Within r2SCAN on r2SCAN+rVV10 geometries, reacted Hf(NEtMe)4 (turned into C12H34HfN4 (with H2 from the slab, on O)) on hydroxylated α-cristobalite SiO$_{2}$(101) (single silanols, 4.9 OH/nm²) (surface concentration Γ = 0.61 nm⁻²) (remark: other products may be lower) is found to have an adsorbate-induced VL shift vs. the surface before adsorption of -1.44 eV. Within r2SCAN on r2SCAN+rVV10 geometries, intact adsorbed MgCp2 on bare Si(100) p(2×2) surface with tilted dimers (surface concentration Γ = 0.85 nm⁻²) (remark: partly dissociated, with a bond stretched by over 18%) is found to have an adsorbate-induced VL shift vs. the surface before adsorption of -1.36 eV.